When an O atom (neighbours Zn at 1.89 Å (which has 4 O), Zn at 1.94 Å (4 O), Zn at 1.96 Å (3 O), Zn at 2.04 Å (5 O); 2.79 Å from the defect) at interstitial H (charge -1; as H on metal; nearest metals Zn at 1.7 Å, Zn at 1.7 Å, Zn at 2.9 Å, Zn at 3.1 Å and Zn at 3.2 Å) in a-In-Zn-O (cation ratio In:Zn = 1:5) is calculated with HSE06 ΔSCF on r2SCAN geometries (remark: not checked against measurements; a learned potential made the glass; usually not the lowest form at this charge; without the cell's charged background, about 0.2 eV higher per unit of positive charge), the O 1s core-level binding energy shift relative to the O average in the defect-free film is -0.31 eV.
We ran r²SCAN on Nb at the (11-21)[1-100] symmetric tilt grain boundary in hcp Ru (one solute atom per 0.84 nm²) (remark: only its sign was checked against measurements; the host has moments that may be an artifact) and found that its Rice-Wang change in cleavage work per impurity atom (negative when embrittling), impurity at its minimum-energy site on either cleaved surface is -0.37 eV and its change in the Griffith work of interfacial separation due to the solute (most stable site on either fracture surface) is -0.07 J/m^2.
We ran r²SCAN on one argon atom introduced into the amorphous Ti35Si22N43 structure (mean over cells, most stable site half filled in equilibrium with ideal Ar gas) (remark: not checked against measurements; a most stable site has a host atom moved to another place, and a lower one may have been missed; a learned potential made the glass) and found that its decadic logarithm of the 25 °C gas pressure in bars is 44.5, its decadic logarithm of the 100 °C gas pressure in bars is 36.9 and its decadic logarithm of the 400 °C gas pressure in bars is 23.2.
When Sb_5 on H-terminated Si(100)-(2×1), one H per dimer atom (before reaction with the surface) is calculated with PBEsol (remark: the same calculation in r2SCAN+rVV10 missed its lab check; the flat form isn't level), the flat-lying to heaped or upright conversion energy is -1.19 eV.
When a La–La defect pair (La_{Hf}–La_{Hf}) in polar orthorhombic hafnium oxide (space group Pca21) (charge -1, spin 1/2, about C1 symmetry, nucleus: O with 2 Hf at 1.99 to 2.13 Å, 1 O at 2.25 Å and 1 La at 2.58 Å, 2.25 Å from the atom with the most spin) is calculated with r2SCAN on HSE06 geometries (remark: this charge is never the stable one; the defect's images may have set the spin's place; the electron may be partly the host's own), the C_Q(¹⁷O) is -6.66 MHz and the N↑ − N↓ in the atom's Voronoi cell is 0.406 electrons.
We ran rev-vdW-DF2 on atomic Cl adsorbed on Ru/Si-terminated CsCl-type RuSi(110) precovered with 7.2 Cl per nm² (surface cell area 0.97 nm²) and found that its net Bader charge of the adsorbate is -0.55 e, its Δφ on adsorption is 0.21 eV and its top harmonic vibrational frequency of the adsorbed species is 254 cm^-1.
When the reaction Ge-S + HCl → Ge-Cl + H-S of one molecule with one Ge-S bond in GeS2 glass (transition state for one 2.35 Å Ge–S bond chosen for a low TS energy, attacked Ge bonded to 2 S, leaving S bonded to 2 Ge with a bond angle of 83°) is calculated with r2SCAN+rVV10 (remark: a learned potential made the glass; the attacked bond doesn't fully break), the net Bader charge of the germanium atom under attack is 0.93 e, the Bader effective charge of the departing S atom is -0.76 e, the Bader charge q of the Cl from the incoming molecule is -0.42 e and the Bader charge q(H) of the transferred atom is 0.36 e.
We ran r2SCAN+rVV10 on the ligand transfer O* + COCl2 → O-COCl* + Cl*, which hands Cl to a top Al atom (originally bonded to 3 O) on clean a-Al2O3 (1.11 nm² surface cell) (remark: one patch of a glass that a learned potential made; the ligand ends on another atom) and found that its final-state Cl-Al distance between the intended bonding atoms is 3.67 Å and its bond length of the newly formed C–O bond in the product state is 1.30 Å.
When the reaction Si-Si + CH3OH → Si-OCH3 + H-Si of one molecule with one Si-Si bond in hydrogenated amorphous silicon (a-Si:H) containing 10% hydrogen (H12Si108 supercell) (avg. over 3 typical bond sites) is calculated with r2SCAN+rVV10 (remark: this method missed its lab check on reaction energies; a learned potential made the glass; some cells of the glass have a lower form; many such bonds gave no path; at some sites the attacked bond doesn't fully break; at some sites the search may have missed a lower form), the ΔE_rxn (vs. free molecule + empty glass, negative = favourable) is 1.59 eV.
We ran r2SCAN ΔSCF on an In–Sb defect pair (In_{Ge}–Sb_{Ge}) in germanium (at the measured lattice, charge 0, atom: Sb with 3 Ge at 2.60 Å and 1 In at 2.74 Å, part of the defect) (remark: such values missed their lab check, which had only other elements; one k-point can split like atoms by about 0.3 eV; less sure, as charge may have moved towards the hole) and found that its Sb 3d BE shift referenced to the antimony-on-germanium defect with charge +1 is -0.55 eV and its final-state component of the Sb 3d CLS (vs. Sb_Ge with q = +1) is 0.02 eV.
When an N atom (bonded to 2 H and C, and to Si of the surface; donating an H bond to O) of intact adsorbed (3-aminopropyl)triethoxysilane on dehydrated amorphous SiO2 surface exposing strained silicon atoms and bearing 1.4 free OH groups per square nanometer (adsorbed at an areal density of 0.69/nm²) is calculated with r2SCAN+rVV10 (remark: one small patch, and a learned potential made the glass; the surface is metastable, as it has a lower form), the shortest N-H bond distance is 1.02 Å, the largest bonded N–H distance is 1.03 Å, the length of the N–C bond is 1.49 Å, the N–Si bond length to the surface is 1.89 Å, the H-to-acceptor separation in the H bond donated to oxygen is 1.98 Å and the perpendicular height above the outermost heavy atom of the adsorbate-free substrate is 0.3 Å.
When oxygen vacancy near the interface of silicon (110) with SiO2 (0.1 Å into the Si from interface 1, total charge 0, reaction: Si-Si + H2 → Si-H + H-Si) is calculated with r2SCAN + transition-state theory with a kT/h prefactor (remark: one path at one site in one model; not checked against measurements), the log10(k_f/s⁻¹) with zero-point energy correction at 125 °C is -15.2, the log10(k_f/s⁻¹) with zero-point energy correction at 400 °C is -3.5, the log10 of the ZPE-corrected reverse rate constant in s⁻¹ at 125 °C is -16.6 and the log10 of the ZPE-corrected reverse rate constant in s⁻¹ at 400 °C is -4.3.
We ran optB88-vdW//rev-vdW-DF2 on CH3CH2I on Ir(111) with 1.9 preadsorbed MeCp ligands per nm² (surface cell area 1.61 nm²) (remark: the same calculation in rev-vdW-DF2 missed its lab check on clean surfaces) and found that its adsorption energy E_ads (negative = bound) is -1.05 eV.
When Mo on the In site (Mo_{In}) in indium phosphide (spin state with total moment 2 μB for defect charge +1 and 1 μB for defect charge 0) is calculated with r²SCAN (remark: such values missed their lab check), the Franck–Condon energy E_FC in final charge state +1, from the ground-state geometry of initial charge state 0 is 0.09 eV, the HR factor, q = +1, starting at the q = 0 geometry is 4.2, the 1D effective phonon energy ħΩ, charge +1, +1/0 CCD is 17 meV, the Franck–Condon energy E_FC in final charge state 0, from the ground-state geometry of initial charge state +1 is 0.09 eV, the HR factor, q = 0, starting at the q = +1 geometry is 4.2 and the 1D effective phonon energy ħΩ, charge 0, +1/0 CCD is 17 meV.
We ran optB88-vdW//rev-vdW-DF2 on Rh(C2H4)2(acac) adsorbed on Rh(211) precovered with 1.7 acac per nm² (1.78 nm² cell, acac: acetylacetonate) (remark: the same calculation in rev-vdW-DF2 missed its lab check on clean surfaces) and found that its adsorption energy E_ads (negative = bound) is -1.61 eV.
When Ge on Si's site next to O on N's site in beta-Si3N4 (space group P63/m) (in its lowest form at each charge) is calculated with r²SCAN (remark: not checked against measurements), the trace of the relaxation volume tensor for q = +1, E_F at the VBM is 2.9 Å^3, the V_rel (q = +1, E_F = CBM) is 5.2 Å^3, the gradient of formation energy against tensile biaxial strain, (001) plane, charge +1, p-type limit (E_F at VBM) is -69 meV/%, the lowest slope of formation energy vs. tensile strain among defect orientations, uniaxial stress along [100], charge +1, Fermi level at the valence band maximum is -28 meV/% and the max. dE_f/dε over orientations (uniaxial stress ∥ [100], tensile ε > 0, q = +1, E_F = E_VBM) is -10 meV/%.